| formula | symmetry | system | method | remark | highest Γ-point phonon frequency [cm^-1] | expt. |
|---|---|---|---|---|---|---|
| AuAl | P2_13 | on the lattice of PdAl | r2SCAN | without LO-TO splitting | 342 | - |
| Ag2MgSnCl6 | R3 | - | PET-MAD-S 1.6 (machine-learned potential) | without LO-TO splitting | 255 | - |
| Ga4BP5 | I-4 | - | PET-MAD-S 1.6 (machine-learned potential) | without LO-TO splitting | 614 | - |
| Ca8Cd3Ag | P422 | on the lattice of Ca8Zn3Ag | PBEsol | without LO-TO splitting | 183 | - |
| SrBeSbH | P3m1 | - | PET-OMAD-S (machine-learned potential) | without LO-TO splitting | 1451 | - |
| ordered In0.2Al0.8P0.8As0.2 | R3m | - | PBEsol | without LO-TO splitting | 460 | - |
| brookite titanium(IV) oxide | - | +2.25% shear strain between [100] and [001] | PBEsol | without LO-TO splitting | 844 | unstrained TiO2 (rutile, P42/mnm): highest zone-centre phonon = 826 cm⁻¹ (Raman-active B2g mode) |
| ordered In0.75Ga0.25Se0.75S0.25 | Cm | at 4 GPa | PET-MAD-S 1.6+D3(BJ) (machine-learned potential) | without LO-TO splitting | 313 | - |